[optB86b-vdW] trigonal Cs2NaMnH6 (11-20) surface (P-3m1, trigonal), 12.4 Å film: total magnetic moment per atom = 0.20 μB/atom
[r²SCAN+SOC] orthorhombic Ca6Zn5Ga (010) surface (Cmmm, orthorhombic), 15.3 Å film: electron work function = 3.07 eV
[LDA] tetragonal VS2 (P42/mnm, tetragonal): DOS near E_F (about ±0.4 eV) = 0.817 states/eV per atom
[MS-B86bl] tetragonal CaAuAl (100) surface (P4/nmm, tetragonal), 19.3 Å film (remark: doubtful: it includes the strain energy of another functional's geometry): surface formation energy = 0.92 J/m²
[optB88-vdW] MnRhTe, (110) film, about 11 Å thick (on the ordered crystal's own axes), with Cd for the outermost Mn: calculated E_g = 0.00 eV
[PBEsol] tetragonal SnSi2As4 (P-42m, tetragonal), substitutional aluminum on the tin site, 1 in 4: substitution energy E_sub = -0.25 eV
[optB88-vdW] rhombohedral Ta3V3Rh2 (10-10) surface (R32, rhombohedral), 6.0 Å film (remark: doubtful: it includes the strain energy of another functional's geometry): surface formation energy = 3.00 J/m²
[r2SCAN] BaGa4 (I4/mmm), La substituting for Ba, 1 in 5: substitution energy E_sub = -0.28 eV